First-principles data

1. MgMoO4·H2O (P-1), H vacancy, site 2i at 0.42 0.91 0.81: HSE06 charge-state transition level (+1/+2) referenced to the VBM 0.76 eV, charge-state transition level (+1/+2) under the CBM 4.93 eV, charge-state transition level (0/+1) referenced to the VBM 1.98 eV, charge-state transition level (0/+1) under the CBM 3.71 eV, charge-state transition level (−1/0) referenced to the VBM 2.23 eV, charge-state transition level (−1/0) under the CBM 3.46 eV
2. wurtzite InP (P63mc), O on P's site: r²SCAN+rVV10 with HSE06 band edges charge-state transition level (0/+1) referenced to the VBM 1.04 eV, charge-state transition level (0/+1) under the CBM 0.44 eV, charge-state transition level (−1/0) referenced to the VBM 1.37 eV, charge-state transition level (−1/0) under the CBM 0.11 eV